Q: What does r²SCAN+rVV10 give for the reaction TaCl5 → TaCl4* + Cl* at a full inhibitor layer of (dimethylamino)trimethylsilane (bound by SiMe3(NMe2) → SiC5H14N* + ½ H2; 1.9 per nm²), less one molecule per cell, on bare (0001) face of ruthenium (1.57 nm² supercell) (remark: an unconfirmed saddle)?
A: The transition-state Bader charge of the reacting Ru atom is 0.10 e, the transition-state Bader charge of the reacting Ta atom is 1.99 e and the transition-state Bader charge of the reacting Cl atom is -0.56 e.